Computed values

compound & symmetry & system & functional & remark & result \\
\hline
Co$_3$Ni$_2$Si$_{10}$ & C2/m & - & SCAN & - & calculated band gap 0.00 eV \\
Cu$_7$InO$_4$ & C2/m & +3.6% biaxial strain in the (001) plane & PBE & - & reciprocal of the direction-averaged inverse hole effective mass 1.305 mₑ \\
MoSeTe & R3m & -2.4% biaxial strain in the (0001) plane & GW (G₀W₀@PBEsol) & - & calculated band gap 0.96 eV \\
Al$_3$AsP$_2$ & P3m1 & +1.5% uniaxial strain along [1-100], other dimensions held & GFN1-xTB (tight binding) & - & ΔE vs. the undeformed cell 1.761 meV atom⁻¹; uniaxial stress (tension positive) 1.729 GPa \\
N$_4$NbW$_2$Zr & Pmm2 & -0.5% biaxial strain in the (001) plane & r2SCAN & - & average volume per atom 10.6 Å³/atom \\
Bi$_3$GaIn$_3$Sb & Pmm2 & +1% uniaxial strain along [100], other dimensions held & PBEsol & doubtful & electronic density of states near the Fermi level (within about 0.2 eV) 0.316 states/eV per atom \\
LaPt$_2$Sn & P4/mmm & - & PBE & doubtful & average Fermi velocity 6.377 10⁵ m/s \\
InN$_4$ScY$_2$ & R3m & -3% biaxial strain in the (0001) plane & PET-MAD-S 1.6 (machine-learned potential) & - & ΔE vs. the undeformed cell 30.42 meV atom⁻¹; average in-plane stress (σ$_{xx}$ + σ$_{yy}$)/2 (tensile > 0) -12.78 GPa \\